the reaction Ru(acac)2(CO)2* + O* → Ru(acac)2(CO)* + CO2* on Ru(10-15) (acac: acetylacetonate) was studied in r²SCAN+rVV10//rev-vdW-DF2 (remark: this method puts whole depositions too far uphill), where its reaction energy for separately adsorbed reactants and products equals -1.54 eV.